First-principles data

r2SCAN gives La2Ni4CuB4 (C2/m) a mean Bader charge (La) of 1.48 e, a mean Bader charge (Ni) of -0.18 e, a mean Bader charge (Cu) of -0.26 e and a mean Bader charge (B) of -0.50 e.
HSE06 gives triclinic C<sub>9</sub>H<sub>15</sub>NO<sub>7</sub>S (P1, #1) a theoretical band gap of 6.92 eV.